Simulation summary

| Compound | Space group | Functional | Result |
|---|---|---|---|
| monoclinic Mo3W2Nb2 | C2/m, monoclinic | r2SCAN meta-GGA | nearest neighbours (W–Mo) 2.73 Å; nearest neighbours (Nb–Mo) 2.75 Å |
| monoclinic ZnNiCa2 | P21/m, monoclinic | r2SCAN meta-GGA | nearest neighbours (Ni–Zn) 2.40 Å; nearest neighbours (Ca–Ni) 2.98 Å; nearest neighbours (Ca–Zn) 3.00 Å |
| Zr2Zn2Al | Cmmm | r2SCAN meta-GGA | nearest neighbours (Zn–Zn) 2.51 Å; nearest neighbours (Zn–Al) 2.64 Å; nearest neighbours (Zr–Zn) 2.87 Å |
| cubic Al4NbSc | F-43m, cubic | r2SCAN meta-GGA | nearest neighbours (Al–Al) 2.60 Å; nearest neighbours (Nb–Al) 3.06 Å; nearest neighbours (Sc–Al) 3.06 Å |
| orthorhombic Ac2LuSbO7 | Imma, orthorhombic | r2SCAN meta-GGA | nearest neighbours (Sb–O) 2.00 Å; nearest neighbours (Lu–O) 2.21 Å; nearest neighbours (Ac–O) 2.36 Å |
| hexagonal Ni4SrB | P6/mmm, hexagonal | r2SCAN meta-GGA | nearest neighbours (Ni–B) 2.02 Å; nearest neighbours (Ni–Ni) 2.50 Å; nearest neighbours (Sr–Ni) 2.91 Å |
| cubic Ga3Y2La3O12 | Ia-3d, cubic | r2SCAN meta-GGA | nearest neighbours (Ga–O) 1.87 Å; nearest neighbours (Y–O) 2.25 Å; nearest neighbours (La–O) 2.50 Å |
| triclinic C15H12AuNO2 | P-1, triclinic | r2SCAN+rVV10 | nearest neighbours (H–C) 1.08 Å; nearest neighbours (N–C) 1.16 Å; nearest neighbours (C–O) 1.22 Å; nearest neighbours (C–C) 1.38 Å; nearest neighbours (Au–C) 1.97 Å |
| trigonal AgAsF6 (silver hexafluoroarsenate) | P-31c, trigonal | r2SCAN meta-GGA | nearest neighbours (As–F) 1.74 Å; nearest neighbours (Ag–F) 2.47 Å |
| hexagonal AlAuNb4C2 | P-6m2, hexagonal | r2SCAN meta-GGA | nearest neighbours (Nb–C) 2.17 Å; nearest neighbours (Nb–Al) 2.88 Å; nearest neighbours (Nb–Au) 2.89 Å |
| trigonal Mg2BaCs3H9 | P-3m1, trigonal | r2SCAN meta-GGA | nearest neighbours (Mg–H) 1.96 Å; nearest neighbours (Ba–H) 2.57 Å; nearest neighbours (Cs–H) 3.09 Å |
| ScMgZn17 | R3m | r2SCAN meta-GGA | nearest neighbours (Zn–Zn) 2.49 Å; nearest neighbours (Mg–Zn) 2.97 Å; nearest neighbours (Sc–Zn) 3.02 Å |